Computed values

Q: What does r2SCAN+SOC give for the WYN3 (010) surface [C2/m, monoclinic] (3.6 Å film)?
A: The E_vac − E_CBM is 4.1 eV.

Task: estimate the TASK result for the Ga5InN6 (100) surface [C2, monoclinic] (14.6 Å film).
Answer: E_vac − E_CBM 3.6 eV

Q: What does r2SCAN+rVV10 give for a substitutional chlorine impurity at the bromine site (next to 3 Mn) in a sheet of Mn2PbBr6 (1 in 18)?
A: The E_vac − E_CBM is 3.7 eV.

Q: What does DFT (r2SCAN) give for the Sc2GeTe4 (001) surface [P-1, triclinic] (12.8 Å film)?
A: The E_vac − E_CBM is 4.7 eV.

Task: estimate the r2SCAN+D3(BJ)-ATM result for the SnCdO3 (100) surface [Pnma, orthorhombic] (8.4 Å film).
Answer: E_vac − E_CBM 5.2 eV

Q: What does HSEsol give for a substitutional selenium impurity at the sulfur site in a sheet of YSI (1 in 12)?
A: The E_vac − E_CBM is 3.6 eV.

Task: estimate the HSEsol result for a thin (100)-oriented layer of Bi2CsF7 (about 7 Å thick (on the ordered crystal's own axes)).
Answer: E_vac − E_CBM 2.5 eV

Task: estimate the PBEsol+D3(BJ) result for a 2D sheet of Sn2S3.
Answer: E_vac − E_CBM 4.5 eV